At the r²SCAN level, Ca2Cu3Ga5 [Ibam] shows a field gradient Vzz (Ca) of 1.17 ×10²¹ V/m², a field gradient's asymmetry (Ca) of 0.18, a quadrupole coupling size (Ca) of 1.15 MHz and a highest NQR line (Ca) of 0.246 MHz.
At the r²SCAN+rVV10 level, C14H16FN5O3 [P-1] shows a field gradient Vzz (F) of 27.9 ×10²¹ V/m² and a field gradient's asymmetry (F) of 0.13.
At the r²SCAN+rVV10 level, C19H15N3OS [P21] shows a field gradient Vzz (O) of -17.3 ×10²¹ V/m², a field gradient's asymmetry (O) of 0.16, a quadrupole coupling size (O) of 10.7 MHz, a highest NQR line (O) of 3.20 MHz, a field gradient Vzz (S) of -21.8 ×10²¹ V/m² and a field gradient's asymmetry (S) of 0.83.
At the r²SCAN+U level, Ra3Mn2RuO9 [R3m] shows a field gradient Vzz (Ru) of 17.4 ×10²¹ V/m², a field gradient's asymmetry (Ru) of 0.30, a quadrupole coupling size (Ru) of 193 MHz and a highest NQR line (Ru) of 57.0 MHz.
At the r²SCAN level, TiMoB2 [Amm2] shows a field gradient Vzz (Ti) of 0.44 ×10²¹ V/m², a field gradient's asymmetry (Ti) of 0.27, a quadrupole coupling size (Ti) of 2.64 MHz, a highest NQR line (Ti) of 0.560 MHz, a field gradient Vzz (Mo) of 4.70 ×10²¹ V/m² and a field gradient's asymmetry (Mo) of 0.43.
According to r²SCAN, YPdGa [P-6m2] has a field gradient Vzz (Y) of -3.26 ×10²¹ V/m², a field gradient's asymmetry (Y) of 0.00, a field gradient Vzz (Pd) of 13.4 ×10²¹ V/m², a field gradient's asymmetry (Pd) of 0.00, a quadrupole coupling size (Pd) of 214 MHz and a highest NQR line (Pd) of 64.2 MHz.
At the r²SCAN level, Sc3TiAs4 [Cmmm] shows a field gradient Vzz (Ti) of 0.65 ×10²¹ V/m², a field gradient's asymmetry (Ti) of 0.13, a quadrupole coupling size (Ti) of 3.88 MHz and a highest NQR line (Ti) of 0.831 MHz.
According to r²SCAN+rVV10, C14H12BrNO2 [Pc] has a field gradient Vzz (N) of -7.35 ×10²¹ V/m², a field gradient's asymmetry (N) of 0.08, a quadrupole coupling size (N) of 3.63 MHz, a highest NQR line (N) of 2.80 MHz, a field gradient Vzz (Br) of 73.4 ×10²¹ V/m² and a field gradient's asymmetry (Br) of 0.09.
According to r²SCAN+rVV10, Rb3TeS2 [P-62m] has a field gradient Vzz (Te) of 84.5 ×10²¹ V/m², a field gradient's asymmetry (Te) of 0.00, a field gradient Vzz (S) of 28.6 ×10²¹ V/m², a field gradient's asymmetry (S) of 0.00, a quadrupole coupling size (S) of 48.0 MHz and a highest NQR line (S) of 24.0 MHz.
According to r²SCAN, V3Rh [Cmcm] has a field gradient Vzz (Rh) of -3.56 ×10²¹ V/m² and a field gradient's asymmetry (Rh) of 0.49.
At the r²SCAN+rVV10 level, In4GeSb2Te [I-42m] shows a field gradient Vzz (Te) of -3.84 ×10²¹ V/m² and a field gradient's asymmetry (Te) of 0.00.
According to r²SCAN+U, CaLaFeVO6 [Pc] has a field gradient Vzz (Ca) of -1.78 ×10²¹ V/m², a field gradient's asymmetry (Ca) of 0.81, a quadrupole coupling size (Ca) of 1.76 MHz, a highest NQR line (Ca) of 0.350 MHz, a field gradient Vzz (La) of 9.40 ×10²¹ V/m² and a field gradient's asymmetry (La) of 0.90.
According to r²SCAN, MnNi2AuN [P4/mmm] has a field gradient Vzz (Mn) of -7.90 ×10²¹ V/m², a field gradient's asymmetry (Mn) of 0.01, a quadrupole coupling size (Mn) of 63.0 MHz, a highest NQR line (Mn) of 18.9 MHz, a field gradient Vzz (Ni) of 3.87 ×10²¹ V/m² and a field gradient's asymmetry (Ni) of 0.15.
At the r²SCAN level, Ca2CuAl4Ge2 [I4/mmm] shows a field gradient Vzz (Ge) of 1.02 ×10²¹ V/m², a field gradient's asymmetry (Ge) of 0.00, a quadrupole coupling size (Ge) of 4.82 MHz and a highest NQR line (Ge) of 0.803 MHz.
At the r²SCAN level, La(SH)3 [P63/m] shows a field gradient Vzz (La) of -4.08 ×10²¹ V/m², a field gradient's asymmetry (La) of 0.00, a quadrupole coupling size (La) of 20.3 MHz, a highest NQR line (La) of 4.36 MHz, a field gradient Vzz (H) of 2.28 ×10²¹ V/m² and a field gradient's asymmetry (H) of 0.01.
At the r²SCAN+U level, Cs2BaU2O7 [I4/mmm] shows a field gradient Vzz (Cs) of 2.00 ×10²¹ V/m², a field gradient's asymmetry (Cs) of 0.00, a quadrupole coupling size (Cs) of 0.166 MHz, a highest NQR line (Cs) of 0.036 MHz, a field gradient Vzz (Ba) of -1.70 ×10²¹ V/m² and a field gradient's asymmetry (Ba) of 0.00.
According to r²SCAN, ScIr3B [Pm-3m] has a field gradient Vzz (Sc) of 0.00 ×10²¹ V/m² and a field gradient Vzz (B) of 0.00 ×10²¹ V/m².
At the r²SCAN level, Mg4PdSn [C2/c] shows a field gradient Vzz (Pd) of -13.3 ×10²¹ V/m², a field gradient's asymmetry (Pd) of 0.55, a quadrupole coupling size (Pd) of 212 MHz, a highest NQR line (Pd) of 60.6 MHz, a field gradient Vzz (Sn) of -8.49 ×10²¹ V/m² and a field gradient's asymmetry (Sn) of 0.77.
At the r²SCAN+rVV10 level, Fr2PdBr5 [P4/mmm] shows a field gradient Vzz (Fr) of 17.0 ×10²¹ V/m² and a field gradient's asymmetry (Fr) of 0.12.
According to r²SCAN+rVV10, Sr2ZnP2 [Cmc21] has a field gradient Vzz (Zn) of 3.77 ×10²¹ V/m², a field gradient's asymmetry (Zn) of 0.91, a quadrupole coupling size (Zn) of 11.1 MHz and a highest NQR line (Zn) of 2.98 MHz.
At the r²SCAN level, Mg3Rh2ZnIn3 [P-62m] shows a field gradient Vzz (Mg) of 1.18 ×10²¹ V/m², a field gradient's asymmetry (Mg) of 0.83, a quadrupole coupling size (Mg) of 5.68 MHz, a highest NQR line (Mg) of 1.54 MHz, a field gradient Vzz (Rh) of 0.71 ×10²¹ V/m² and a field gradient's asymmetry (Rh) of 0.00.
At the r²SCAN level, BaAg3In2 [P6/mmm] shows a field gradient Vzz (Ba) of 1.87 ×10²¹ V/m², a field gradient's asymmetry (Ba) of 0.00, a quadrupole coupling size (Ba) of 10.7 MHz, a highest NQR line (Ba) of 5.35 MHz, a field gradient Vzz (Ag) of 5.06 ×10²¹ V/m² and a field gradient's asymmetry (Ag) of 0.34.
According to r²SCAN, CrRuZn [I4mm] has a field gradient Vzz (Cr) of -0.80 ×10²¹ V/m², a field gradient's asymmetry (Cr) of 0.00, a quadrupole coupling size (Cr) of 2.92 MHz, a highest NQR line (Cr) of 1.46 MHz, a field gradient Vzz (Ru) of -4.68 ×10²¹ V/m² and a field gradient's asymmetry (Ru) of 0.00.
According to r²SCAN+U+rVV10, PbInCrCl6 [P312] has a field gradient Vzz (Pb) of 10.8 ×10²¹ V/m², a field gradient's asymmetry (Pb) of 0.01, a field gradient Vzz (In) of -0.49 ×10²¹ V/m², a field gradient's asymmetry (In) of 0.01, a quadrupole coupling size (In) of 9.15 MHz and a highest NQR line (In) of 1.52 MHz.
At the r²SCAN+rVV10 level, CsTlGeO2Se [P-1] shows a field gradient Vzz (Ge) of 11.0 ×10²¹ V/m², a field gradient's asymmetry (Ge) of 0.70, a quadrupole coupling size (Ge) of 52.2 MHz, a highest NQR line (Ge) of 8.34 MHz, a field gradient Vzz (Se) of 32.4 ×10²¹ V/m² and a field gradient's asymmetry (Se) of 0.21.
At the r²SCAN level, RuIr2Zn [P4/mmm] shows a field gradient Vzz (Ru) of -4.20 ×10²¹ V/m², a field gradient's asymmetry (Ru) of 0.00, a quadrupole coupling size (Ru) of 46.8 MHz, a highest NQR line (Ru) of 14.0 MHz, a field gradient Vzz (Zn) of -2.58 ×10²¹ V/m² and a field gradient's asymmetry (Zn) of 0.00.
At the r²SCAN+U level, Fr3CeF7 [Cm] shows a field gradient Vzz (Ce) of 0.44 ×10²¹ V/m² and a field gradient's asymmetry (Ce) of 0.42.
According to r²SCAN, Nb3SiN [Cmcm] has a field gradient Vzz (Si) of -1.11 ×10²¹ V/m², a field gradient's asymmetry (Si) of 0.67, a field gradient Vzz (N) of -1.63 ×10²¹ V/m², a field gradient's asymmetry (N) of 0.65, a quadrupole coupling size (N) of 0.803 MHz and a highest NQR line (N) of 0.733 MHz.
At the r²SCAN level, Ba2Pd4SnSb3 [P-4m2] shows a field gradient Vzz (Ba) of 2.22 ×10²¹ V/m², a field gradient's asymmetry (Ba) of 0.85, a quadrupole coupling size (Ba) of 12.7 MHz, a highest NQR line (Ba) of 7.06 MHz, a field gradient Vzz (Sn) of -18.4 ×10²¹ V/m² and a field gradient's asymmetry (Sn) of 0.00.
According to r²SCAN, Sc4CoAl3 [P4/mmm] has a field gradient Vzz (Co) of 0.27 ×10²¹ V/m², a field gradient's asymmetry (Co) of 0.00, a quadrupole coupling size (Co) of 2.79 MHz and a highest NQR line (Co) of 0.597 MHz.
According to r²SCAN+U, Ba2Ti2O5 [P4/mmm] has a field gradient Vzz (Ti) of 3.86 ×10²¹ V/m², a field gradient's asymmetry (Ti) of 0.00, a quadrupole coupling size (Ti) of 23.0 MHz and a highest NQR line (Ti) of 4.94 MHz.
According to r²SCAN, Y2AuZn [P4/mmm] has a field gradient Vzz (Y) of 2.52 ×10²¹ V/m², a field gradient's asymmetry (Y) of 0.96, a field gradient Vzz (Zn) of -2.09 ×10²¹ V/m², a field gradient's asymmetry (Zn) of 0.00, a quadrupole coupling size (Zn) of 6.17 MHz and a highest NQR line (Zn) of 1.85 MHz.